Calculated properties

* SnCuO2 (space group P4mm, tetragonal): DFT (LDA) (remark: doubtful: it relaxed to a cell whose proportions differ from the given one's by over 8%) N(E) within ~0.2 eV of EF 0.468 states/eV per atom, average Fermi velocity 3.320 10⁵ m/s
* CuCoSi2 (space group Pmc21, orthorhombic): DFT-PBE N(E) within ~0.2 eV of EF 0.300 states/eV per atom